Calculated properties

[G0W0@r²SCAN] Nb₃SeI₃Cl₄ (#156): quasi-particle gap from single-shot GW = 1.59 eV